DFT results

formula  functional  remark  result
glassy 78HfO2-22BaO (mol%)  r²SCAN with HSE06's shift  a learned potential made the glass  computed optical band gap Eg from the Tauc plot 5.56 eV; index of refraction (n) for 633 nm light 1.998
glassy 25.6Ga2O3·24.8In2O3·49.6ZnO  r2SCAN  a learned potential made the glass  static dielectric constant ε0 14.1
amorphous Si44Te56  r²SCAN with HSE06's shift  a learned potential made the glass  index of refraction (n) for 1550 nm light 3.007
glassy Zr0.66Hf0.28La0.06O1.507N0.309  r²SCAN with HSE06's shift  a learned potential made the glass  computed optical band gap Eg from the Tauc plot 3.72 eV; index of refraction (n) for 633 nm light 2.296
glassy 69.3SnO2·30.7In2O3  r²SCAN+rVV10  a learned potential made the glass  mass density 6.723 g/cm3; Young's modulus E 125 GPa; average cation coordination number 5.87; mean bond length 2.112 Å; formation energy per atom -1.78 eV/atom
melt-quenched amorphous Mo70Al18W12  r2SCAN  a learned potential made the glass  mass density 9.847 g/cm3; average CN 12.8; mean bond length 2.859 Å; formation energy per atom 0.187 eV/atom
amorphous In57Ga32Zn11 oxide  r²SCAN with HSE06's shift  a learned potential made the glass  index of refraction (n) for 633 nm light 2.047
glassy Ge21Te79  r²SCAN+rVV10  a learned potential made the glass  mass density 5.487 g/cm3; Young's modulus E 20.0 GPa; average CN 2.56; mean bond length 2.719 Å; formation energy per atom 0.0829 eV/atom